Calculated properties

r2SCAN with HSE06 band edges gives an O$_{P}$ center in ordered Ga$_{0.25}$Al$_{0.75}$P (P$\bar{4}$3m) (atomically ordered alloy, growth limit most favourable to defect formation, oxygen and phosphorus chemical potentials of -5.22 and -1.05 eV, respectively, measured from the elements) (remark: not checked against measurements) an E$_{form}$ at the VBM (q = +1) of 1.16 eV and an E$_{form}$ at the VBM (q = -1) of 4.59 eV.
r2SCAN with HSE06 band edges gives a Br$_{O}$ center in ferroelectric lithium metatantalate (R3c) (dopant-favourable growth limit, (Δμ_Br, Δμ_O) = (-1.73, -4.2) eV with respect to the elements) (remark: not checked against measurements) an E$_{form}$ at the VBM (q = +4) of -4.61 eV, an E$_{form}$ at the VBM (q = +3) of -3.90 eV, an E$_{form}$ at the VBM (q = +2) of -2.33 eV, an E$_{form}$ at the VBM (q = +1) of -1.16 eV and a defect formation energy at mid-gap of 1.56 eV.
r2SCAN with HSE06 band edges predicts that a Li$_{Zr}$ center in ferroelectric orthorhombic zirconium oxide (dopant-favourable growth limit, (Δμ_Li, Δμ_Zr) = (-2.74, -8.99) eV with respect to the elements) (remark: not checked against measurements) has an E$_{form}$ at the VBM (q = +2) of 2.52 eV.
HSE06 predicts that Pd on Ge's site in α-quartz GeO2 (P3121) (with the pure elements as reservoirs) (remark: not converged with the cell's size; a hybrid suits this metal reservoir poorly; not checked against measurements) has an E$_{form}$ at the VBM (q = +3) of 3.13 eV.